Calculated properties

r2SCAN-D4//ωB97X-D3(BJ) gives the gas-phase dissociation SiCl2(NMe2) → SiCl(NMe2) + Cl (remark: not checked against measurements) a dissociation energy at 0 K of 2.95 eV.
PBE0-D3(BJ)//ωB97X-D3(BJ) gives the gas-phase dissociation SnCl2(NMe2)2 → SnCl2(NMe2) + NMe2 (remark: not checked against measurements) a dissociation energy at 0 K of 1.95 eV.
r2SCAN-D4//ωB97X-D3(BJ) gives the gas-phase dissociation BMe2(OtBu) → BMe2 + OtBu (remark: not checked against measurements) a dissociation energy at 0 K of 5.42 eV.
B2GP-PLYP-D3(BJ)//ωB97X-D3(BJ) predicts that the gas-phase dissociation Rh(MeCp)(C4H6) → Rh(MeCp) + 1,3-C4H6 (ligand: butadiene) (remark: not checked against measurements) has a dissociation energy at 0 K of 3.84 eV.
ωB97M-V//ωB97X-D3(BJ) gives the gas-phase dissociation Ti(OtBu)2 → Ti(OtBu) + OtBu (remark: not checked against measurements; a ground state's spin is unsure) a dissociation energy at 0 K of 4.94 eV.
B2GP-PLYP-D3(BJ)//ωB97X-D3(BJ) predicts that the gas-phase dissociation Co(MeCp)(CO)2 → Co(CO)2 + MeCp (remark: not checked against measurements; spin-contaminated) has a dissociation energy at 0 K of 3.86 eV.
B2GP-PLYP-D3(BJ)//ωB97X-D3(BJ) predicts that gas-phase HfCl(OH) fragmentation yielding HfCl and OH (remark: not checked against measurements; the spin-orbit correction may lower a closed shell slightly too much; spin-contaminated) has a dissociation energy at 0 K of 5.84 eV.
r2SCAN-D4//ωB97X-D3(BJ) gives the gas-phase dissociation dmbd → CH3CCH2 + CH3CCH2 (parent molecule: 2,3-dimethyl-1,3-butadiene) (remark: not checked against measurements) a dissociation energy at 0 K of 4.22 eV.
r2SCAN-D4//ωB97X-D3(BJ) gives the gas-phase dissociation nPrCHO → CH3CH2CHCHO + H (parent molecule: butanal) (remark: not checked against measurements) a dissociation energy at 0 K of 3.55 eV.
r2SCAN-D4//ωB97X-D3(BJ) predicts that the gas-phase dissociation nHexNH2 → NH2CH2CH2CH2CH2 + C2H5 (parent molecule: hexylamine) (remark: not checked against measurements) has a dissociation energy at 0 K of 3.32 eV.
ωB97M-V//ωB97X-D3(BJ) gives the gas-phase dissociation SiMe3Br → SiMe2Br + CH3 (remark: not checked against measurements) a dissociation energy at 0 K of 4.00 eV.
B2GP-PLYP-D3(BJ)//ωB97X-D3(BJ) gives gas-phase ScCl3(NH3) fragmentation yielding ScCl3 and NH3 (remark: not checked against measurements) a dissociation energy at 0 K of 1.62 eV.
CCSD(T)//ωB97X-D3(BJ) gives gas-phase Si(OH)4 fragmentation yielding Si(OH)3 and OH (remark: not checked against measurements) a dissociation energy at 0 K of 5.92 eV.
PBE0-D3(BJ)//ωB97X-D3(BJ) predicts that the splitting of MgF(g) into atomic magnesium and atomic fluorine (remark: not checked against measurements) has a dissociation energy at 0 K of 4.41 eV.
PBE0-D3(BJ)//ωB97X-D3(BJ) gives the gas-phase dissociation HfCp2Me → HfCp2 + CH3 (remark: not checked against measurements; a ground state's spin is unsure) a dissociation energy at 0 K of 3.10 eV.
ωB97M-V//ωB97X-D3(BJ) predicts that the gas-phase dissociation NiH(acac) → Ni(acac) + H (acac: acetylacetonato) (remark: not checked against measurements) has a dissociation energy at 0 K of 2.37 eV.
ωB97M-V//ωB97X-D3(BJ) predicts that the gas-phase dissociation RhCp(CO)(PH3) → RhCp(PH3) + CO (remark: not checked against measurements; a ground state's spin is unsure) has a dissociation energy at 0 K of 2.20 eV.
CCSD(T)//ωB97X-D3(BJ) predicts that the gas-phase dissociation GeF3Cl → GeF2Cl + F (remark: not checked against measurements) has a dissociation energy at 0 K of 5.38 eV.
r2SCAN-D4//ωB97X-D3(BJ) gives the gas-phase dissociation AlCl3(thf) → AlCl3 + THF (thf: tetrahydrofuran) (remark: not checked against measurements) a dissociation energy at 0 K of 1.59 eV.
PBE0-D3(BJ)//ωB97X-D3(BJ) predicts that the gas-phase dissociation SnHEt3 → SnHEt2 + C2H5 (remark: not checked against measurements) has a dissociation energy at 0 K of 2.63 eV.
ωB97M-V//ωB97X-D3(BJ) gives the gas-phase dissociation SnMe3(acac) → SnMe3 + acac (acac: acetylacetonato) (remark: not checked against measurements) a dissociation energy at 0 K of 3.28 eV.
r2SCAN-D4//ωB97X-D3(BJ) gives the reaction GaO(OH)(g) → Ga(OH)(g) + O(g) (remark: not checked against measurements) a dissociation energy at 0 K of 3.38 eV.
ωB97M-V//ωB97X-D3(BJ) gives the gas-phase dissociation SiMeCl → SiMe + Cl (remark: not checked against measurements) a dissociation energy at 0 K of 4.64 eV.
PBE0-D3(BJ)//ωB97X-D3(BJ) predicts that the reaction ReOCl2(g) → ReOCl(g) + Cl(g) (remark: not checked against measurements) has a dissociation energy at 0 K of 4.33 eV.